First-principles data

1. MgZnSi [F-43m]: r²SCAN formation enthalpy -0.1 eV per atom